hybrid DFT (HSE06) gives InWO2 [C2/m] a largest sphere-integrated W moment magnitude of 1.27 Bohr magnetons.
hybrid DFT (HSE06) gives Ra3Tc2O9 [R-3m] a largest sphere-integrated Tc moment magnitude of 0.48 Bohr magnetons and a largest sphere-integrated O moment magnitude of 0.11 Bohr magnetons.
hybrid DFT (HSE06) gives CoSnTeO6 [P-31c] a largest sphere-integrated Co moment magnitude of 2.70 Bohr magnetons.
hybrid DFT (HSE06) predicts that orthorhombic Br2Cl2Pa [Cmmm] has a largest sphere-integrated Pa moment magnitude of 0.90 Bohr magnetons.